1. adsorbate-free TiC(100) paired with non-crystalline SiO₂ bearing 4.1 OH per square nanometre, initial uptake of MoOCl4 with no inhibitor, precursor partial pressure 10 Pa: transition-state theory on optB88-vdW//r²SCAN+rVV10 (no better than guessing on published processes) (remark: r2SCAN+rVV10 missed its lab check on sticking probabilities; first steps on ideal surfaces, not a film's selectivity; one patch of a glass that a learned potential made; the slab has a lower form; this approach missed its lab check on selectivity; uptake on TiC(100) may be too high) orders of magnitude in uptake-rate ratio, TiC(100) over SiO₂, at 250 °C 1.1, orders of magnitude in uptake-rate ratio, TiC(100) over SiO₂, at 400 °C 1.9, orders of magnitude in uptake-rate ratio, TiC(100) over SiO₂, at 550 °C 2.4